[DFT (PBEsol)] Rb2NaRhCl6 (11-20) (P-3m1), 10.4 Å slab: valence band maximum below the vacuum level = 5.68 eV
[vdW-DF3-opt1] La3CoBi (R-3m), silicon on the bismuth site, 1 out of 7: density of electronic states g(E) within roughly 0.4 eV on either side of the Fermi level = 0.885 states/eV per atom
[r2SCAN meta-GGA] RuPt4Pd3 (1 0 0) (I4/mmm), 3.9 Å slab: specific surface energy = 2.07 J/m2
[r2SCAN meta-GGA] MgZrRh (1 0 0) (P4/nmm), 9.7 Å slab: nearest-neighbor distance averaged over all atoms = 2.700 Å, film thickness (nucleus to nucleus) = 8.363 Å, minimum nearest-neighbour distance = 2.544 Å
[WC] Ru2RhAl3 (P-3m1) (remark: doubtful: it includes the strain energy of another functional's geometry): E_form = -0.79 eV atom⁻¹
[SevenNet-l3i5 (machine-learned potential)] Cs2TiSb2 (Ibam), neutral antimony monovacancy, 30-atom cell, chemical potentials of the pure elements: E_form = 1.62 eV
[HSE06 hybrid DFT] Au5Cu3Sn8 (P3m1): density of electronic states g(E) within roughly 0.4 eV on either side of the Fermi level = 0.293 states/eV per atom
[r2SCAN meta-GGA] Zr3Ti2Pt3 (P63/mcm), neutral platinum-on-zirconium antisite, supercell of 32 atoms: mean outward displacement of first-shell atoms from the defect site = 0.068 Å, maximum change in position of a host atom = 0.169 Å